When rhombohedral scandium cadmium oxide (Sc2CdO4) (R3m, no. 160) (on the lattice of Sc2ZnO4) is calculated with HSE, the theoretical band gap is 3.99 eV.